Task: estimate the ωB97X-D3(BJ) result for the product complex for the gas-phase protonolysis reaction Rh(CH3O)F5 + CH3OH → Rh(CH3O)2F4 + HF (doublet state) (remark: spin-contaminated).
Answer: Rh-F distance (bond that the reaction breaks) 3.56 Å, Rh-F Mayer bond order (bond that the reaction breaks) 0.02, H-O distance (bond that the reaction breaks) 2.75 Å, H-O Mayer bond order (bond that the reaction breaks) 0.00, Rh-O distance (bond that the reaction forms) 1.98 Å and Rh-O Mayer bond order (bond that the reaction forms) 0.57

Q: What does ωB97X-D3(BJ) give for the pre-reactive complex for gas-phase ligand exchange between RhHF5 and AlH3 to form RhH2F4 and AlH2F (multiplicity = 4)?
A: The Rh-F distance (bond that the reaction breaks) is 2.21 Å, the Rh-F Mayer bond order (bond that the reaction breaks) is 0.25, the Al-H distance (bond that the reaction breaks) is 1.67 Å, the Al-H Mayer bond order (bond that the reaction breaks) is 0.70, the Rh-H distance (bond that the reaction forms) is 3.96 Å and the Rh-H Mayer bond order (bond that the reaction forms) is 0.00.